{"formula": "BaAg₃Sn", "sg": "I4mm, #107", "case": "(100) surface plane, 7.4 Å thin film", "xc": "r²SCAN+rVV10+SOC", "remark": "doubtful: it includes the strain energy of another functional's geometry", "surface energy [J/m²]": 0.89}
{"formula": "In₂CuAu₃Sn₃", "sg": "P3m1, #156", "case": "(112̄0) surface plane, 9.2 Å thin film", "xc": "PET-MAD-S 1.6 (machine-learned potential)", "surface energy [J/m²]": 0.66}
{"formula": "Ra₂TlTaO₆", "sg": "Fm3̄m, #225", "case": "(110) surface plane, 6.0 Å thin film", "xc": "HSE12s", "remark": "doubtful: it includes the strain energy of another functional's geometry", "surface energy [J/m²]": 1.09}
{"formula": "V2S3", "sg": "R-3c", "case": "(10-11) surface, 9.3 Å film", "xc": "HSE06", "remark": "doubtful: it includes the strain energy of another functional's geometry", "surface energy [J/m²]": 0.56}
{"formula": "UPtSn", "sg": "P-62m", "case": "(10-10) surface, 6.3 Å film", "xc": "PBEsol", "surface energy [J/m²]": 1.44}
{"formula": "MnP-type NiSi", "sg": "Pnma", "case": "(001) surface, 13.8 Å film", "xc": "r2SCAN", "surface energy [J/m²]": 2.04}
{"formula": "AuAgSb", "sg": "F-43m", "case": "(110) surface, 4.5 Å film", "xc": "r²SCAN+SOC", "surface energy [J/m²]": 0.66}
{"formula": "YRuSn₃", "sg": "I4mm, #107", "case": "(100) surface plane, 4.7 Å thin film", "xc": "SevenNet-l3i5 (machine-learned potential)", "remark": "doubtful: the cells may differ in a second way, such as a distortion that only some of them made, so their differences needn't come from the stated change", "surface energy [J/m²]": 0.54}
{"formula": "MoPt₄", "sg": "I4/m, #87", "case": "(100) surface plane, 6.2 Å thin film", "xc": "r²SCAN+SOC", "remark": "doubtful: it includes the strain energy of another functional's geometry", "surface energy [J/m²]": 2.72}
{"formula": "TiNb₂Mo₃", "sg": "Amm2, #38", "case": "(010) surface plane, 4.6 Å thin film", "xc": "HSE06", "remark": "doubtful: it includes the strain energy of another functional's geometry", "surface energy [J/m²]": 2.63}
{"formula": "Ru₃Pt₂Ni", "sg": "P3m1, #156", "case": "(112̄0) surface plane, 8.1 Å thin film", "xc": "SevenNet-l3i5 (machine-learned potential)", "surface energy [J/m²]": 1.93}
{"formula": "Mg₂YGa₄", "sg": "C2/c, #15", "case": "(001) surface plane, 5.7 Å thin film", "xc": "PET-OMat-S (machine-learned potential)", "surface energy [J/m²]": 0.78}
{"formula": "CsIBr₂", "sg": "R3̄m, #166", "case": "(112̄0) surface plane, 9.6 Å thin film", "xc": "HSE06", "surface energy [J/m²]": 0.05}
{"formula": "ZrTi₂GeO₈", "sg": "Cmm2, #35", "case": "(010) surface plane, 9.9 Å thin film", "xc": "rigid-ion Morse (force field)", "surface energy [J/m²]": 1.88}
{"formula": "Zr₃Ta₂AlC₂", "sg": "P3m1, #156", "case": "(112̄0) surface plane, 6.3 Å thin film", "xc": "r2SCAN", "surface energy [J/m²]": 2.33}
{"formula": "UCuBi2", "sg": "P4/nmm", "case": "(100) surface, 9.0 Å film", "xc": "HISS", "remark": "not the ground state; doubtful: it includes the strain energy of another functional's geometry", "surface energy [J/m²]": 0.46}
{"formula": "Ca₂Rh₆B", "sg": "Fm3̄m, #225", "case": "(111) surface plane, 4.7 Å thin film", "xc": "PET-OMAD-S (machine-learned potential)", "surface energy [J/m²]": 1.48}
{"formula": "WTiO₄", "sg": "I4₁md, #109", "case": "(110) surface plane, 4.7 Å thin film", "xc": "r2SCAN", "surface energy [J/m²]": 1.26}
{"formula": "Ti₂GaC MAX phase", "sg": "P6₃/mmc, #194", "case": "(101̄0) surface plane, 13.2 Å thin film", "xc": "HSEsol", "remark": "doubtful: it includes the strain energy of another functional's geometry", "surface energy [J/m²]": 3.07}
{"formula": "ScNi₂Zn", "sg": "P4/mmm, #123", "case": "(110) surface plane, 4.4 Å thin film", "xc": "r2SCAN", "surface energy [J/m²]": 1.34}
{"formula": "Y₂FeC₂", "sg": "C2/m, #12", "case": "(010) surface plane, 10.0 Å thin film", "xc": "HSE06", "remark": "doubtful: it includes the strain energy of another functional's geometry", "surface energy [J/m²]": 1.15}
{"formula": "SiC", "sg": "Cm, #8", "case": "(010) surface plane, 4.4 Å thin film", "xc": "WC", "remark": "doubtful: it includes the strain energy of another functional's geometry", "surface energy [J/m²]": 1.29, "experimental value": "SiC (phase not stated): mean surface energy 2.8 J/m² (ceramic)"}
{"formula": "IrPt", "sg": "I4₁/amd, #141", "case": "(001) surface plane, 7.8 Å thin film", "xc": "HSE06", "remark": "doubtful: it includes the strain energy of another functional's geometry", "surface energy [J/m²]": 2.71}
{"formula": "Ir₂NiGe₄", "sg": "C2/m, #12", "case": "(110) surface plane, 10.1 Å thin film", "xc": "HSE06", "remark": "doubtful: it includes the strain energy of another functional's geometry", "surface energy [J/m²]": 1.51}
{"formula": "InGa₃Al₂P₆", "sg": "C2, #5", "case": "(100) surface plane, 17.6 Å thin film", "xc": "PBEsol", "surface energy [J/m²]": 0.93}
{"formula": "RbBaHgBi", "sg": "F4̄3m, #216", "case": "(110) surface plane, 5.9 Å thin film", "xc": "r2SCAN", "surface energy [J/m²]": 0.26}
{"formula": "La₈Ag₂Al", "sg": "C2/m, #12", "case": "(110) surface plane, 14.8 Å thin film", "xc": "r2SCAN", "surface energy [J/m²]": 0.89}
{"formula": "Li₂TaO₃", "sg": "C2/m, #12", "case": "(010) surface plane, 8.8 Å thin film", "xc": "LAK", "remark": "doubtful: it includes the strain energy of another functional's geometry", "surface energy [J/m²]": 1.82}
{"formula": "MgTbNi", "sg": "Cmcm, #63", "case": "(001) surface plane, 9.8 Å thin film", "xc": "PBEsol", "surface energy [J/m²]": 1.23}
{"formula": "Ni₂GaGe₂", "sg": "Pmmn, #59", "case": "(100) surface plane, 8.0 Å thin film", "xc": "SevenNet-l3i5 (machine-learned potential)", "surface energy [J/m²]": 0.63}
{"formula": "TiCu4", "sg": "Pnma", "case": "(100) surface, 4.5 Å film", "xc": "PBEsol", "surface energy [J/m²]": 1.83}
{"formula": "ordered Cd₀.₇₅Zn₀.₂₅S₀.₅Te₀.₅", "sg": "P3m1, #156", "case": "(112̄0) surface plane, 6.4 Å thin film", "xc": "r2SCAN", "surface energy [J/m²]": 0.30}